CrCu5 in Cmmm by r2SCAN+rVV10 (remark: not the ground state) -> density of states within about 0.2 eV of the Fermi energy 0.407 states/eV per atom, degree of spin polarisation around EF -4.02 %, largest single-site spin moment (m_max) 3.506 μB
Mo₂W₇ intermetallic in P3̄m1, constrained to the Ti₂W₇ lattice by PBEsol -> density of states within about 0.2 eV of the Fermi energy 0.499 states/eV per atom
ordered Ta₀.₅Nb₀.₅Pd in P4mm by HSE06 -> density of states within about 0.2 eV of the Fermi energy 0.430 states/eV per atom, average Fermi velocity 5.517 10⁵ m/s
2H-TaTe2 in P63/mmc by HSE06 -> density of states within about 0.2 eV of the Fermi energy 0.699 states/eV per atom
Ta₄WV intermetallic in P4/mmm by LDA -> density of states within about 0.2 eV of the Fermi energy 1.233 states/eV per atom
indium gold antimonide InAu₂Sb in R3̄m, +2.4% strain along the [11̄00] axis, no transverse cell relaxation by HSE06 -> density of states within about 0.2 eV of the Fermi energy 0.395 states/eV per atom, average Fermi velocity 12.00 10⁵ m/s, elastic strain energy 3.975 meV atom⁻¹, applied uniaxial stress (σ > 0 for tension) 2.359 GPa
ZrIr2Pt in P4/mmm by r²SCAN -> density of states within about 0.2 eV of the Fermi energy 0.429 states/eV per atom, average Fermi velocity 6.258 10⁵ m/s, ħω_p (directional average) 5.585 eV, Drude plasma frequency for light polarized in the basal plane 5.755 eV, c-axis Drude plasma frequency 5.228 eV, mean ρ0 × λ over crystal directions 11.04 10⁻¹⁶ Ω m²
WPt₃ intermetallic in P6₃/mmc by HSE06 (remark: doubtful) -> density of states within about 0.2 eV of the Fermi energy 0.427 states/eV per atom
TaV₂W₂Mo intermetallic in Amm2 by r2SCAN+SOC -> density of states within about 0.2 eV of the Fermi energy 0.849 states/eV per atom
WC-type RuB, +3.6% (112̄0) biaxial strain, out-of-plane dimension fixed by HLE17 -> density of states within about 0.2 eV of the Fermi energy 0.349 states/eV per atom, average Fermi velocity 5.672 10⁵ m/s
Lu₄SnC₂Sb in P6̄m2, constrained to the Sc₄SnC₂Sb lattice by HSE12s -> density of states within about 0.2 eV of the Fermi energy 0.239 states/eV per atom
Sb3GaN2As2 in Amm2 by r2SCAN+rVV10 -> density of states within about 0.2 eV of the Fermi energy 0.141 states/eV per atom